Calculated properties

| Formula | Case | Functional | Remark | Result |
|---|---|---|---|---|
| perovskite-phase CaTiO3 with Pb occupying 1 of the Ca sites in 8 formula units | unstressed, space group Pm | HSE06 on r²SCAN+rVV10 geometries | not checked against measurements | computed E_gap 3.1 eV |
| a-CaMgSi2O6 | reaction Ca-O + H2 → Ca-H + H-O of one molecule with one Ca-O bond, lowest among the bonds of this kind examined | PBE0-D3(BJ) on r²SCAN+rVV10 geometries | barely checked against measurements; a learned potential made the glass; probably about 0.2 eV too low, to judge by coupled cluster on molecules; the search is unsure in glasses with a metal; the attacked bond doesn't fully break | saddle-point energy (isolated molecule + pristine glass taken as zero) 0.77 eV |
| adsorbed Cu(CH3) on the Al/Cu-terminated (001) facet of the η2 phase of CuAl (lattice parameters a > c > b) | - | RPBE//rev-vdW-DF2 | the same calculation in rev-vdW-DF2 missed its lab check | formation energy with Cu(s), CH4(g) and H2(g) as reference states 0.71 eV |
| amorphous Ga-Zn-O with Ga:Zn = 5:1 | O atom (bonded to 3 Ga; 3.02 Å from the defect) at an O vacancy with one H 2.4 Å away (charge -1; as H on metal; the missing O was bonded to 3 Ga; the metals nearest to the vacant site are Ga at 1.5 Å, Ga at 1.7 Å, Ga at 2.1 Å, Ga at 3.1 Å and Zn at 3.4 Å) | LAK on r²SCAN geometries | such values missed their lab check; a learned potential made the glass; metals trap two of the electrons | ¹⁷O quadrupolar coupling constant C_Q 4.51 MHz |
| H3PO4-promoted aqueous-phase hydrolysis of the Si-N linkage in the SiF3-NHSi(CH3)3 cluster representing SiCN | associative pathway, 3 additional explicit waters, etchant concentration 1 mol/L | ωB97M-V/SMD//B3LYP-D4 | this method missed its lab check | G(INT3, adduct) − G(separated reactants) at 25 °C -42.0 kJ/mol; G(TS4) − G(separated reactants), Si-O breaks, 2 H transfers, 25 °C 18.3 kJ/mol; Gibbs free energy of the fourth intermediate (adduct) relative to the separated reactants at 25 °C -6.4 kJ/mol; relative Gibbs energy of transition state 5 (Si–N scission, 25 °C, separated reactants = 0) 13.1 kJ/mol; G(product complex) − G(separated reactants) at 25 °C -52.7 kJ/mol |
| gas-phase dissociative ionization e⁻ + MoO2(NEtMe) → MoO(NEtMe)⁺ + O + 2 e⁻ | - | CCSD(T)//ωB97X-D3(BJ) | not checked against measurements; some of this molecule's thresholds have a large triples correction | thermochemical onset at 0 K 13.91 eV |
| α-cristobalite SiO2(101) with 4.9 F per nm², then modified (added HF: 3.7 per nm²) | recoil ejection of OSiF2(OH) from the surface, kick along the outward normal to the group OSiF2(OH) as a whole, which has 1 O-Si bond to the surface and whose O lies 2.60 Å below the highest atom, 1.63 nm² cell at 0 K, one trajectory after a recoil of 12.48 eV | r²SCAN molecular dynamics | - | mag. moment on the OSiF2(OH) (atomic spheres, 11.8 fs) 0.00 μ_B; mag. moment on the OSiF2(OH) (atomic spheres, 22.3 fs) 0.00 μ_B; mag. moment on the OSiF2(OH) (atomic spheres, 36.19 fs) 0.00 μ_B; mag. moment on the OSiF2(OH) (atomic spheres, 53.39 fs) 0.00 μ_B; mag. moment on the OSiF2(OH) (atomic spheres, 80.6 fs) 0.41 μ_B; mag. moment on the OSiF2(OH) (atomic spheres, 116.47 fs) 0.61 μ_B |
| formation of GeH2ClSiCl3 from SiCl4 and GeH2 via gas-phase insertion | - | PBE0-D3(BJ)//ωB97X-D3(BJ) | the same calculation in ωB97M-V missed its lab check on activation energies | ΔH‡(298 K) relative to separated reactants on the singlet surface -7.1 kJ/mol |